DFT results

| Crystal | Space group | Method | Result |
|---|---|---|---|
| IrCu3Zn4 | Pmma | r²SCAN | formation energy -0.14 eV atom⁻¹ |
| monoclinic AgMg2InSe4 | Cm | r2SCAN+SOC | VB spin splitting 0.00 meV; linear-in-k valence-band spin-splitting parameter 0.06 eV Å; energy separation of the spin-split conduction bands 0.00 meV; CB spin-splitting coefficient α 0.18 eV Å |
| Th2Cu4GaSi3 | P-4m2 | r²SCAN | bare plasma frequency ω_pl 3.58 eV; rms electron group velocity at E_F 5.96 ×10⁵ m/s; ρ_0λ product 24.8 ×10⁻¹⁶ Ω m²; smallest principal plasma frequency 2.61 eV; maximum plasma frequency 3.97 eV; electrical resistivity times electron mean free path (ρ·λ) for transport along the best axis 21.2 ×10⁻¹⁶ Ω m² |
| monoclinic ScNi8P2 | C2/m | r²SCAN | K_0 199 GPa |